Computed values

| Compound | Space group | Case | Functional | Remark | Energy relative to the Pm-3m phase [meV per atom] |
|---|---|---|---|---|---|
| cubic PbTiO3 | Pm-3m | started as Pmmm | AM05 | doubtful: it includes the strain energy of another functional's geometry | -0.01 |